Calculated properties

(100)-oriented IrPt$_{8}$ surface in #139, 8.3 Å slab
functional: PET-OMat-S (machine-learned potential)
surface energy: 1.90 J/m2

Mg$_{15}$Bi in #187, point defect $\mathrm{In_{Mg}}$ (site 2 of 5), sublattice concentration 1/30
functional: r²SCAN
density of states within about 0.4 eV of the Fermi level: 0.402 states/eV per atom

BaSrScBiO$_{6}$ in #146
functional: HSE
remark: doubtful: it includes the strain energy of another functional's geometry
energy of mixing from Ba2ScBiO6 and Sr2ScBiO6 in the R-3 structure: 9.817 meV/atom

manganese aluminum in #221, point defect $\mathrm{Zn_{Al}}$, sublattice concentration 1/16
functional: PBEsol+DMFT
largest lasting moment of a d shell in the paramagnet: 2.608 μB
largest instantaneous moment of a d shell: 2.992 μB

InAl5 in P4/mmm
functional: GGA-PBEsol
remark: without LO-TO splitting
highest zone-center phonon: 309 cm-1

Sn2Ge2SSe7 in P3m1, neutral Sn interstitial, 36-atom cell, from the pure elements
functional: r²SCAN+D3(BJ)
formation energy: 0.53 eV

Zn2CuAg12 in Immm
functional: r²SCAN+rVV10
density of states within about 0.4 eV of the Fermi level: 0.267 states/eV per atom

(10-10)-oriented LaScNi$_{2}$Sn$_{2}$ surface in #164, 7.6 Å slab
functional: HSE
calculated band gap: 0.00 eV